r2SCAN gives the Ga_Zr–N_O pair in monoclinic zirconium(IV) oxide (charge +2, on the O site with 3 Zr at 2.05 to 2.16 Å, atom: Zr with 6 O at 2.03 to 2.25 Å and 1 N at 2.43 Å, 2.2 Å from the defect) a Bader charge of Zr (ground state) of 2.62 e and a change in the Bader charge of Zr (from the perfect crystal) of -0.05 e.